Simulation summary

[HSE06 on r2SCAN geometries] amorphous In-Ga-Zn oxide (In:Ga:Zn = 2:1:3), O atom (bonded to 3 In and 1 Zn; 2.86 Å from the defect) at an O vacancy holding two H (charge 0; as two H on metals; the missing O was bonded to 2 In and 2 Zn; nearest metals In at 2.2 Å, In at 2.2 Å, Zn at 2.4 Å, Zn at 3.1 Å and Zn at 3.1 Å) (remark: such values missed their lab check; a learned potential made the glass): ¹⁷O QCC (C_Q) = 1.94 MHz
[r2SCAN+rVV10 on rev-vdW-DF2 geometries] pristine (010) surface of β-Ga₂O₃, ordered monolayer of the thiol C18H38S (R-SH → RS* + H*, R = octadecyl, H* on a surface anion) (remark: this kind of calculation missed its lab check; at one density or more, includes a rearrangement of the surface): packing density with the lowest energy per molecule among 1.46, 2.91 and 4.37 = 1.46 molecules/nm²
[PBEsol on HSE06 geometries] rutile SnO₂, F on the O site paired with In on the Sn site, charge +1, spin 1/2, about Cs symmetry: total spin population on the F atoms = 0.00 electrons, total spin population on the In atoms = 0.00 electrons, total spin population on the O atoms = 1.03 electrons, total spin population on the Sn atoms = -0.03 electrons
[HSE06 ΔSCF] amorphous HfO₂ film on amorphous InGa₃Zn₂O₈, In atom (bonded to 6 O at 2.12 to 2.23 Å; 1.2 Å from the defect's centre; 2.2 Å into the amorphous InGa3Zn2O8 from the interface) at a Ga vacancy with added 3 H (charge +3; spin moment 1 μB; 2.4 Å into the amorphous InGa3Zn2O8 from the interface) in a stack (remark: atoms' shifts narrowly missed their lab check; one small model of the interface; the mean of any spin-split line; includes a wider rearrangement of the stack; an unsure alignment; atoms move off their sites): In 3d CLS vs. the same atom with the defect absent = 0.84 eV
[RPBE] Zr at the Σ13 (510)[001] symmetric tilt grain boundary in fcc Cu, one solute atom per 0.98 nm² (remark: only its sign in r2SCAN was checked against measurements): effect of solute on work of separation, per solute atom, Rice-Wang (positive = cohesion-enhancing, negative = embrittling), without solute rearrangement to other surface sites = 1.45 eV
[r2SCAN+rVV10] α-AlF3(01-12) at its sixfold site, reaction Al(HCOO)2* + F* + HCOOH(g) → Al(HCOO)3* + HF(g) at a top Al atom (originally bonded to 6 F), 1.92 nm² cell (remark: not checked against measurements; a state may be metastable): energy of reaction for ligand uptake = 0.19 eV
[rev-vdW-DF2] the reaction HI* → H* + I* on Mo(110) precovered with 4.5 N(CH3)2 per nm², 1.12 nm² cell (remark: the layer rearranges into a higher form than its reference, and a lower one may exist; the saddle is mainly another motion than the bond's breaking): I-H bond length in the transition state (breaking bond) = 1.70 Å, TS imaginary mode frequency with a frozen slab (absolute value) = 644 1/cm, q_Bader(ads) at the TS = -0.06 e, ZPE correction to the forward barrier = 0.00 eV
[r2SCAN ΔSCF on r2SCAN+rVV10 geometries] bare wurtzite ZnO(10-10), surface O atom (bonded to 4 Zn; 0.2 Å below the adsorbate-free surface's top heavy atom; one of 2 alike) beside reacted MoO2Cl2 (split into ClMoO2 (on O and Zn) and Cl (on Zn)), coverage 0.75 per nm² (remark: its lab check passed, but had no case like this; other products may be lower): binding energy E_b of the oxygen 1s level with respect to the vacuum level of the surface without adsorbates (calibrated to one measured line) = 534.98 eV, ΔBE(O 1s) vs. the substrate peak = -0.49 eV, initial-state term of ΔE_B(O 1s) relative to the substrate line = -0.64 eV, final-state component of the O 1s CLS (referenced to the substrate line) = 0.15 eV